DFT results

Crystal & Symmetry & Method & Result \\
\hline
KMgBi & P4/nmm & r2SCAN+rVV10 & mean atomic volume 33.0 Å³/atom \\
MgVSi$_2$O$_6$ & C2/c & DFT-r2SCAN & maximum magnetic moment on an individual atom 2.16 Bohr magnetons; saturation magnetization 0.00 T; energy gain of the FM state over the most stable alternative spin configuration -164 meV per magnetic atom \\